Q: What does r2SCAN+rVV10 give for orthorhombic As2O5(100) on cubic Si(100)?
A: The ideal work of separation (W_sep) is 3.36 J m-2, the minimum distance across the interface d_min is 1.56 Å and the interfacial dipole energy is 1.31 eV.